| Compound | Case | Method | Remark | C_Q (e²qQ/h) of ¹⁷O [MHz] |
|---|---|---|---|---|
| underdense amorphous InGaZnO₄ of density 5.24 g/cm³ | O atom (bonded to 2 Ga and 1 Zn at 1.81 to 2.01 Å), no defects, quench #8 | LAK on r2SCAN geometries | such values missed their lab check; a learned potential made the glass | 4.49 |